First-principles data

We ran r2SCAN on r2SCAN+rVV10 geometries on the reaction Hf-O + NH3 → Hf-NH2 + H-O of one molecule with one Hf-O bond in amorphous Hf2Si2O5N2 (at one 2.24 Å bond picked for a low transition state, with the attacked Hf bonded to 6 O, and the leaving O to 1 Si and 2 Hf at angles of 98° and 142° to the bond) (remark: not checked against measurements; a learned potential made the glass; other bonds change too; the search is unsure in glasses with a metal; includes a lasting rearrangement of the glass) and found that its initial-state energy (molecule next to the bond) referenced to the free gas and the bare glass is -0.32 eV.
When the reaction Se-Se + HF → Se-F + H-Se of one molecule with one Se-Se bond in As2Se3 glass (one bond, 2.35 Å, low-TS site, attacked Se: 1 Se, 1 As, leaving Se: 1 Se, 1 As, at 92° to the bond) is calculated with PBE0-D3(BJ) on r2SCAN+rVV10 geometries (remark: not checked against measurements; a learned potential made the glass), the initial-state energy (molecule next to the bond) referenced to the free gas and the bare glass is -0.36 eV.
We ran rev-vdW-DF2 on r2SCAN+rVV10 geometries on the reaction Si-O + HCl → Si-Cl + H-O of one molecule with one Si-O bond in a-SiO2 after densification (for one 1.64 Å Si–O bond chosen for its low-energy transition state, attacked Si coordinated by 4 O, leaving O by 2 Si, Si–O–Si angle 133°) (remark: not checked against measurements; the glass is a bond-switching model) and found that its initial-state energy (molecule next to the bond) referenced to the free gas and the bare glass is 0.14 eV.
When the reaction S-S + H2O → S-OH + H-S of one molecule with one S-S bond in GeS2 glass (at one 2.05 Å bond picked for a low product, with the attacked S bonded to 2 S, and the leaving S to 1 S and 1 Ge at an angle of 98° to the bond) is calculated with PBE0-D3(BJ) on r2SCAN+rVV10 geometries (remark: not checked against measurements; a learned potential made the glass), the initial-state energy (molecule next to the bond) referenced to the free gas and the bare glass is -0.38 eV.
We ran r2SCAN on r2SCAN+rVV10 geometries on the reaction Si-O + HCl → Si-Cl + H-O of one molecule with one Si-O bond in amorphous SiOₓ with x = 1.5 (modelled as Si44O66) (at one 1.66 Å bond picked for a low transition state, with the attacked Si bonded to 3 O and 1 Si, and the leaving O to 2 Si at an angle of 121° to the bond) (remark: not checked against measurements; the glass is a bond-switching model) and found that its initial-state energy (molecule next to the bond) referenced to the free gas and the bare glass is 0.19 eV.